Simulation summary

BaPtAl3 [I4mm] was studied in r2SCAN, where its average Ba Bader charge equals 1.19 e, its average Pt Bader charge equals -3.00 e and its average Al Bader charge equals 0.60 e. Within r2SCAN, tetragonal CaYAu$_{2}$ [P4/mmm] is found to have a Drude plasma frequency of 5.75 eV, an rms band velocity at the Fermi level of 6.68 ×10⁵ m/s, a ρ$_{0}$ × λ of 10.7 ×10⁻¹⁶ Ω m², an ω$_{p}$,min of 5.66 eV, a maximum Drude plasma frequency of 5.79 eV and a figure of merit ρλ along the optimal transport axis of 10.3 ×10⁻¹⁶ Ω m². Within r2SCAN, tetragonal CaIn$_{2}$Ga [I4/mmm] is found to have a Ga quadrupolar coupling magnitude of 13.9 MHz and a Ga NQR frequency ν$_{NQR}$ (highest line) of 6.93 MHz. tetragonal SrMg$_{6}$Si$_{2}$ [P4/mmm] was studied in r2SCAN, where its stiffness coefficient c$_{11}$ equals 95.3 GPa, its stiffness coefficient c$_{12}$ equals 21.0 GPa, its stiffness coefficient c$_{13}$ equals 27.4 GPa, its stiffness coefficient c$_{33}$ equals 86.6 GPa, its stiffness coefficient c$_{44}$ equals 33.5 GPa and its stiffness coefficient c$_{66}$ equals 39.4 GPa.